DFT results

* cubic Laves phase LuIr2: r²SCAN closest Ir–Ir contact distance 2.64 Å, Lu–Ir nearest-neighbor distance 3.09 Å
* tetragonal K3UO2F5 (#88): r²SCAN gap to the next-higher conduction band 0.00 eV, hole effective mass mh* 19 m₀, hole density-of-states effective mass 18 m₀, effective DOS Nv (T = 300 K) 2e+21 cm^-3, valence-band separation Ev1 − Ev2 0.00 eV
* tetragonal LaTaSn (#129): r²SCAN size of the spin moment per lanthanum atom with spin-orbit interaction included 0.24 μ_B, net spin magnetic moment including spin–orbit interaction 0.62 μB per formula unit
* tetragonal BaPt2SnSb (#129): r²SCAN Pt–Sb nearest-neighbor distance 2.71 Å, Pt–Sn nearest-neighbor distance 2.72 Å, Ba–Pt nearest-neighbor distance 3.55 Å
* monoclinic Bi2CoSnO6 (#14): r2SCAN+U electron effective mass for density of states calculations 6.4 m₀, NC (300 K) 4.1e+20 cm^-3, energy distance to the next-lowest conduction band with the same spin orientation 0.00 eV, hole effective mass mh* 5.7 m₀, hole density-of-states effective mass 8.9 m₀, effective DOS Nv (T = 300 K) 6.6e+20 cm^-3
* monoclinic Y4AuTe2S (#10): r2SCAN+rVV10 D(EF) with spin-orbit interaction 0.53 per eV per atom
* Rb2RuBrCl5 (I4mm): r2SCAN+rVV10 volume per atom 27.1 Å^3/atom
* orthorhombic Sc2Co2Si (#71): HSE calculated energy gap 0.00 eV
* Au2ZrGa (Fm-3m): r²SCAN n(Ga 4p) per atom summed over filled states 2.6, centre of gravity of the occupied Ga 4p states with respect to the Fermi energy -3.92 eV
* monoclinic K4MnAs2S8 (#13): r2SCAN+rVV10 E_form -0.92 eV per atom
* triclinic LiAg4F7 (#1): r²SCAN electron effective mass at 17° from the b axis 7.7 m₀, electron mass 18° off the ab-plane normal 23 m₀
* monoclinic K2Li2NpO4 (#12): r²SCAN calculated minimum direct energy gap 1.56 eV, calculated band gap with SOC 1.41 eV